- monoclinic Ba3CdCo2O6 (C2): r²SCAN+U crystallographic density Dx 5.78 g/cm³, energy relative to competing phases 30 meV atom⁻¹
- rhombohedral TmZrPtAgSn2 (R3m): r²SCAN+rVV10 rigidity modulus 57 GPa, elastic modulus 146 GPa
- tetragonal Sr2BeSi2O7 (P-421m): G0W0 with spin-orbit coupling theoretical band gap 8.15 eV
- monoclinic Cs9Sc(BO3)4 (C2): r2SCAN atomic volume 22.9 Å³/atom